DFT results

Formula & Symmetry & Method & Mean electron effective mass [electron masses] \\
\hline
Ac$_3$InO$_8$Rb$_4$ & R$\bar{3}$m, rhombohedral & r²SCAN & 0.35 \\